* WMo2N3 (C2/m), +2.4% uniaxial strain along [001], other dimensions held: PBEsol density of states within about 0.4 eV of the Fermi energy 0.482 states/eV per atom, E_strained − E_unstrained 13.94 meV atom⁻¹, tension-positive uniaxial stress 18.41 GPa
* ZrPdSi₂ (Pmn2₁): r²SCAN+rVV10 calculated bandgap 0.00 eV
* Sn3SiO8 (R-3), -1% biaxial strain in the (0001) plane: rigid-ion Morse (force field) volume per atom 10.1 Å3/atom
* Sn4GeS5Se5 (P3m1), -4.5% biaxial strain in the (0001) plane: PBE+D3(BJ) volume per atom 22.0 Å3/atom